Simulation summary

Within r2SCAN+D3(BJ), NbWMoS6 (space group #8) is found to have an atomic volume of 18 Å3/atom.

Within r2SCAN+rVV10, SnZr3STe7 (space group #156) ((0001) in-plane biaxial strain of -3.6%) is found to have an atomic volume of 29 Å3/atom.

Within MACE-MPA-0 (machine-learned potential), InGa3NAs3 (space group #6) is found to have an atomic volume of 21 Å3/atom.

Nb7Au (space group P4/mmm) (at 4 GPa) was studied in MACE-MPA-0 (machine-learned potential), where its atomic volume equals 18 Å3/atom.